DFT (r2SCAN) run on AuAgLa (space group Pmma) finished: C44 = 16.4 GPa, C55 = 11.7 GPa, C66 = 21.1 GPa
DFT (r2SCAN) run on calcium sulfite hemihydrate (Ca2(SO3)2·H2O) finished: C11 = 96.9 GPa, C12 = 49.3 GPa, C13 = 55.8 GPa, C22 = 68.9 GPa, C23 = 33.6 GPa, C33 = 90.3 GPa
DFT (r2SCAN) run on CrIn3S6 (space group R3) finished: C11 = 144 GPa, C12 = 71.2 GPa, C13 = 56.9 GPa, C33 = 126 GPa, C44 = 30.1 GPa, C14 = 1.6 GPa
r2SCAN+rVV10 run on MgHg2CdTe4 (space group I-42m) finished: C11 = 52.0 GPa, C12 = 36.8 GPa, C13 = 36.4 GPa, C33 = 51.0 GPa, C44 = 18.9 GPa, C66 = 19.4 GPa